DFT results

r2SCAN+rVV10 run on low-cristobalite SiO₂(101) with 4.9 single silanol groups per square nanometre, reaction O-VO(OiPr)2* → O-VHO(OiPr)* + Me2C=O (β-hydride elimination; following O-H* + VO(OiPr)3 → O-VO(OiPr)2* + iPrOH; the grafted V is bonded to one O of the surface), 1.63 nm² cell finished: Bader partial charge of the reacting vanadium atom at the transition state = 2.15 e, Bader partial charge of the reacting carbon atom at the transition state = 0.96 e, Bader partial charge of the reacting oxygen atom at the transition state = -1.25 e, Bader partial charge of the reacting hydrogen atom at the transition state = -0.37 e